First-principles data

[DFT (r2SCAN)] FeCoGa2 [P4/mmm]: magnetic moment = 0.0 μB per atom